First-principles data

Ti₅C₄N (Immm, no. 71) | OFR2 | N(E) within ~0.2 eV of E_F 0.196 states/eV per atom
chromium palladium phosphide (CrPdP) (P6̄2m, no. 189), parallel spins | DFT (LDA) | N(E) within ~0.2 eV of E_F 0.560 states/eV per atom | spin polarization near E_F 52.29 % | largest on-site spin moment 2.751 Bohr magnetons
YFeIrSi2 (I-4m2) | optB86b-vdW | N(E) within ~0.2 eV of E_F 0.443 states/eV per atom
Sb₂CuTe₄ (P3m1, no. 156), constrained to the Sb₂AgTe₄ lattice | DFT-r2SCAN | N(E) within ~0.2 eV of E_F 0.450 states/eV per atom
Pb₇Bi₂ intermetallic (P3̄1m, no. 162), biaxial ε_∥ = -2.4%, (0001) plane | DFT-HSE06 (remark: doubtful: the k-mesh, or the interpolation on it, may be too coarse) | N(E) within ~0.2 eV of E_F 0.587 states/eV per atom | energy difference ΔE with respect to the unstrained lattice 9.505 meV per atom | average in-plane stress (σ_xx + σ_yy)/2 (tensile > 0) -1.881 GPa
BaIr2BAs (I4mm) | r2SCAN+rVV10 | N(E) within ~0.2 eV of E_F 0.273 states/eV per atom
lanthanum aluminum oxide (La₄Al₂O) (I4/mmm, no. 139) | DFT-r2SCAN | N(E) within ~0.2 eV of E_F 0.687 states/eV per atom | modulus of rigidity (Hill average) 22.66 GPa | Hill-averaged Young's modulus 59.67 GPa | C11 111.5 GPa | C12 36.40 GPa | C13 35.39 GPa
Au₃PdIn₂ intermetallic (P3m1, no. 156) | DFT-r2SCAN | N(E) within ~0.2 eV of E_F 0.297 states/eV per atom